Computed values

compound	symmetry	system	functional	result
FeNi8	I4/mmm	-	DFT-r2SCAN	mean on site force constant (Fe) 170 N/m; mean on site force constant (Ni) 167 N/m
RbFe2S3	Cmcm, no. 63	-	DFT-r2SCAN	nearest neighbours (Fe–S) 2.21 Å; nearest neighbours (Rb–S) 3.52 Å
In2SnSe	I-42d, no. 122	-	r²SCAN+rVV10	rms displacement along one axis at 0 K (In) 0.046 Å; rms displacement along one axis at 0 K (Sn) 0.044 Å; rms displacement along one axis at 0 K (Se) 0.046 Å
TiFeAs	P-62m, no. 189	-	DFT-r2SCAN	vibrational free energy (50 K) 39 meV/atom; vibrational free energy (100 K) 37 meV/atom; vibrational free energy (200 K) 23 meV/atom; vibrational free energy (298 K) 0.0 meV/atom; vibrational free energy (600 K) -114 meV/atom; vibrational free energy (1000 K) -325 meV/atom
calcium thioaluminate	Pnma, no. 62	absolute temperature 300 K	DFT-r2SCAN	frequency below which heat is carried (50%) 58 cm-1; frequency below which heat is carried (90%) 169 cm-1
fluorite-type PtSn2	-	Pt 4f7/2 core level	DFT-HSE06	binding energy from the Fermi level 71.05 eV
BaPr2NiO5	Immm, no. 71	-	r²SCAN+U	isochoric specific heat at 298 K 0.344 J/(g K)
Sr2Al2GeO7	P2_1, no. 4	absolute temperature 600 K	DFT-r2SCAN	median free path (heat carriers) 23 nm; median speed (heat carriers) 3.1 km/s; median lifetime (heat carriers) 7.3 ps